[DFT-PBE] CaAl2PbSi in P3m1, (11-20) surface plane, 8.7 Å film: surface formation energy = 0.55 J m⁻²